DFT results

Within DFT (PBE), Y2LuLaN3F3 in Pm is found to have an average distance between La and its 7 nearest neighbours of 2.464 angstrom and an average distance between Lu and its 7 nearest neighbours of 2.404 angstrom.
Sb substituting for S in Mg4SSe3 in Pm (1 in 4) was studied in vdW-DF-C09, where its cell spin magnetic moment equals 1 μB and its maximum atom-resolved spin moment equals 0.568 μB.
Within DFT (PBEsol), a neutral scandium vacancy (site 1 of 2) in In3Sc4N7 in C2/m (42-atom simulation cell) is found to have an average outward displacement of the defect's nearest neighbors of 0.159 angstrom and a largest atomic shift in the host crystal of 0.175 angstrom.
A (100) slab of PtTi (about 9 Å thick, with gold in place of the outermost platinum) was studied in DFT (PBEsol), where its E_vac − EF equals 4.67 eV.
The (010) surface of CoNiGe2 in Pmc21 (17.8 Å film) was studied in DFT (PBE), where its surface energy σ equals 1.79 J/m^2.
SnSi2CGe2 in P3m1 was studied in HSEsol, where its computed energy gap equals 0.00 eV.
A sheet of Hf3ZrSe4Te4 was studied in DFT (PBEsol) (remark: doubtful: it includes the strain energy of another functional's geometry), where its mixing enthalpy ΔH_mix with respect to HfSeTe and ZrSeTe in the same 2D structure equals -0.387 meV atom⁻¹.
A neutral selenium vacancy (site 2 of 2) in Zn3SSe2 in P3m1 (24-atom supercell, referenced to the pure elements) was studied in DFT (PBE), where its defect formation enthalpy ΔHf equals 3.31 eV.
The (001) surface of C54 TiSi2 in Fddd (10.7 Å film) was studied in DFT (PBEsol), where its E_vac − EF equals 3.76 eV. As measured, TiSi2 (Fddd) has a work function of 4.1 eV.
ordered CsAl0.5Ga0.5S2 in C2 was studied in DFT (PBEsol), where its formation energy equals -1.22 eV atom⁻¹.
Within PBE+D3(BJ), a 2D form of beta-ZrNCl (number of layers: 2) is found to have a conduction band minimum below the vacuum level of 4.75 eV.
Within DFT (LDA), a neutral phosphorus vacancy (next to 1 Ga and 3 In) in Ga2InP3 in P3m1 (24-atom supercell, referenced to the pure elements) (remark: doubtful: it includes the strain energy of another functional's geometry) is found to have a defect formation enthalpy ΔHf of 2.27 eV.